Calculations on Y4Zn2Ge2AsN7 (No. 6) (pair in the far arrangement) with HSE06 yield a theoretical widest gap near the Fermi level of 2.183 eV, a theoretical gap between filled and empty levels of 2.183 eV and an interaction energy of the pair (negative for attraction) of 1.136 eV.
Calculations on Cd5ZnSe4Te2 (P3m1) with HSE06 yield a theoretical widest gap near the Fermi level of 0.830 eV and a theoretical gap between filled and empty levels of 0.830 eV.
Calculations on Mn substituting for In in InGaZnO4 (R3m) (1 in 7) with r²SCAN50 (remark: doubtful) yield a theoretical widest gap near the Fermi level of 6.226 eV. When undoped InGaZnO4 (R-3m) is measured, the band gap is 3.5 eV (single crystal).
With HSE06, we obtain for Pb8SSe7 (Pmmm) a theoretical widest gap near the Fermi level of 0.887 eV and a theoretical gap between filled and empty levels of 0.887 eV.
With r2SCAN, we obtain for Cl substituting for S in MgHg3S4 (P-43m) (1 in 32) a theoretical widest gap near the Fermi level of 0.780 eV and a theoretical gap between filled and empty levels of 0.000 eV.
With r2SCAN, we obtain for Ga(Fe) in Na2FeSe2 (No. 72) (substitution level 1/6) (remark: not the ground state) a theoretical widest gap near the Fermi level of 0.762 eV and a theoretical gap between filled and empty levels of 0.762 eV.
With r2SCAN, we obtain for Sn(P) (site 1 of 2) in Cu3P2O8 (No. 146) (substitution level 1/4) (remark: not the ground state; doubtful) a theoretical widest gap near the Fermi level of 1.257 eV and a theoretical gap between filled and empty levels of 0.000 eV.
With HSE06, we obtain for Ga2Al4P3Sb3 (No. 115) a theoretical widest gap near the Fermi level of 1.094 eV and a theoretical gap between filled and empty levels of 1.094 eV.
Calculations on V(O)⁰ (next to 2 Ga and 1 W) in Ga2MnWO8 (No. 65) (supercell of 24 atoms) with HSE06 (remark: doubtful: the run may have ended in a false, metastable or unconverged electronic or spin state) yield a theoretical widest gap near the Fermi level of 2.291 eV, a theoretical gap between filled and empty levels of 2.291 eV, a net spin moment of the cell of 4 μB and a largest spin moment on one atom of 1.941 μB.
Calculations on 4H-ZnS (No. 186) with DD-r²SCANH yield a theoretical widest gap near the Fermi level of 4.009 eV and a theoretical gap between filled and empty levels of 4.009 eV. In experiments on it, the band gap is 3.85 eV (4H).
Calculations on PH4I (P4/nmm) with HSE06+D3(BJ) yield a theoretical widest gap near the Fermi level of 4.829 eV and a theoretical gap between filled and empty levels of 4.829 eV.
Calculations on SrAgBiSe3 (P21/m) with r²SCAN+D3(BJ)-ATM yield a theoretical widest gap near the Fermi level of 1.209 eV and a theoretical gap between filled and empty levels of 1.209 eV.
With PBEsol, we obtain for CdGa2Se2Te2 (No. 1) a theoretical widest gap near the Fermi level of 1.154 eV and a theoretical gap between filled and empty levels of 1.154 eV.
Calculations on 2H delafossite AgAlO2 with OFR2 yield a theoretical widest gap near the Fermi level of 1.603 eV and a theoretical gap between filled and empty levels of 1.603 eV. In experiments on AgAlO2 (orthorhombic β, Pna21), the band gap is 2.95 eV.
With TASK, we obtain for open-framework Si (Si24) (Cmcm) a theoretical widest gap near the Fermi level of 0.990 eV and a theoretical gap between filled and empty levels of 0.990 eV. Measurements on it find a band gap of 1.3 eV (Si24, orthorhombic, direct, approximate value).
Calculations on a neutral Sr vacancy in SrCaNI (R3m) (28-atom cell) with HSE06 yield a theoretical widest gap near the Fermi level of 1.674 eV, a theoretical gap between filled and empty levels of 0.625 eV, a net spin moment of the cell of 2 μB and a largest spin moment on one atom of 0.607 μB.